r2SCAN+rVV10 predicts that a Si atom (bonded to C and 3 Cl) of intact adsorbed Si(nPr)Cl3 on bare W(110) slab (coverage 0.88 per nm²) (remark: at best metastable, as a reacted form is lower) has a d(Si–C) of 1.84 Å, a minimum bond distance r_min(Si–Cl) of 2.04 Å, a largest bonded Si–Cl distance of 2.08 Å and a height above the topmost non-hydrogen atom of the adsorbate-free surface of 3.7 Å.